the study of a defect (r2SCAN+rVV10, against HSE06's band edges) predicts that Zn_{i} in sulphotsumoite (Bi3Te2S) has an energy of formation of the defect with the Fermi energy at the gap centre, in the growth limit that favours it of 0.99 eV and a ΔEf of the interstitial (EF at mid-gap, μ of the pure element) of -0.20 eV.
the study of a defect (r2SCAN, against HSE06's band edges) predicts that a vanadium-for-Lu substitution in orthorhombic Lu2Mo3O12 has an energy of formation of the defect with the Fermi energy at the gap centre, in the growth limit that favours it of 0.62 eV.
the study of a defect (r2SCAN+rVV10, against HSE06's band edges) predicts that H_{i} in stannite Cu2CdGeTe4 has an energy of formation of the defect with the Fermi energy at the gap centre, in the growth limit that favours it of 1.74 eV.
the study of a defect (r2SCAN, against HSE06's band edges) predicts that Na_{i} in CaGeO3 perovskite (space group Pnma) has an energy of formation of the defect with the Fermi energy at the gap centre, in the growth limit that favours it of 3.54 eV and a ΔEf of the interstitial (EF at mid-gap, μ of the pure element) of 1.82 eV.
the study of a defect (r2SCAN, against HSE06's band edges) predicts that Ag_{Zn} in tetragonal ordered Cd0.5Zn0.5SiP2 (space group I-4) has an energy of formation of the defect with the Fermi energy at the gap centre, in the growth limit that favours it of 0.19 eV and a ΔHf of the defect at EF = E_VBM + Eg/2 on its energetically preferred site, in its most favorable growth limit of 0.19 eV.
the study of a defect (r2SCAN, against HSE06's band edges) gives Sn on In's site in AgIn5S8 (space group F-43m) an energy of formation of the defect with the Fermi energy at the gap centre, in the growth limit that favours it of -0.51 eV.
the study of a defect (r2SCAN+rVV10, against HSE06's band edges) predicts that interstitial Ag in Hg2CdTe3 (space group Cc) has an energy of formation of the defect with the Fermi energy at the gap centre, in the growth limit that favours it of 0.37 eV and a ΔEf of the interstitial (EF at mid-gap, μ of the pure element) of 0.37 eV.
the study of a defect (r2SCAN+rVV10, against HSE06's band edges) predicts that P_{S} in orthorhombic Nd3NS3 (space group Pnma) has an energy of formation of the defect with the Fermi energy at the gap centre, in the growth limit that favours it of 1.50 eV.
the study of a defect (r2SCAN, against HSE06's band edges) gives O_{i} in cubic ordered GaSb0.125As0.875 (space group F-43m) an energy of formation of the defect with the Fermi energy at the gap centre, in the growth limit that favours it of 2.18 eV and a ΔEf of the interstitial (EF at mid-gap, μ of the pure element) of -0.98 eV.
the study of a defect (r2SCAN, against HSE06's band edges) predicts that Pd_{i} in tetragonal ordered AlSb0.5P0.5 (space group I-42d) has an energy of formation of the defect with the Fermi energy at the gap centre, in the growth limit that favours it of 1.81 eV and a ΔEf of the interstitial (EF at mid-gap, μ of the pure element) of 0.50 eV.
the study of a defect (r2SCAN, against HSE06's band edges) predicts that Cr_{Si} in HP3-SiS2 has an energy of formation of the defect with the Fermi energy at the gap centre, in the growth limit that favours it of 1.38 eV.
the study of a defect (r2SCAN, against HSE06's band edges) gives H_{i} in orthorhombic MgZn2S3 (space group Cmc21) an energy of formation of the defect with the Fermi energy at the gap centre, in the growth limit that favours it of 2.05 eV.